3C-SiC (F-43m), Cr dopant on a Si site, 3C polytype, charge +1, spin 1/2, about D2d symmetry, nucleus: Cr with 4 C at 1.89 to 1.90 Å, part of the defect and with the most spin / DD-PBE0 on HSE06 geometries (remark: transition-metal guests' couplings missed their lab check; the orbital term is left out, and may be large) / A_iso(⁵³Cr) 16.7 MHz / chromium-53 anisotropic hyperfine coupling T (A∥ = a_iso + 2T) 22.5 MHz
Si2N2O (Cmc21), Cr dopant on a Si site, charge -1, spin 3/2, about C1 symmetry, nucleus: Cr with 1 O at 1.84 Å and 3 N at 1.91 to 1.92 Å, part of the defect and with the most spin / DD-PBE0 on HSE06 geometries (remark: transition-metal guests' couplings missed their lab check; the orbital term is left out, and may be large) / A_iso(⁵³Cr) 25.4 MHz / chromium-53 anisotropic hyperfine coupling T (A∥ = a_iso + 2T) -3.49 MHz